Computed values

compound  symmetry  case  method  remark  result
tetragonal Au-Ag compound AuAg8(100)  #139  4.3 Å film  vdW-DF  doubtful: it includes the strain energy of another functional's geometry  E_surf 0.93 J/m2
Heusler Cu2GdIn(110)  -  4.6 Å film  N12  -  magnetic moment 1.73 μ_B/atom
orthorhombic MgPb2SSe2(100)  #44  6.1 Å film  r2SCAN  -  valence band maximum below the vacuum level 4.16 eV
orthorhombic GaInSSe  #31  -  HSE06+D3(BJ)  -  theoretical E_g 1.68 eV
monoclinic MoReS3Te  #6  -  SOGGA  -  mean density of states in a window of roughly ±0.4 eV centred on E_F 0.438 states/eV per atom
cubic perovskite CsF3V  -  neutral Cs vacancy defect (Va_Cs), 40-atom cell  PBEsol  doubtful  M_tot per cell 0.001 μB; maximum local spin moment 2.277 μB
orthorhombic Au3Bi2Sb(100)  #63  20.4 Å film  PBEsol  -  mean density of states in a window of roughly ±0.2 eV centred on E_F 0.447 states/eV per atom
tetragonal InAl4Sb5 (indium aluminum antimonide)  #82  -  HSE06  doubtful  effective mass of electrons 0.28 m_e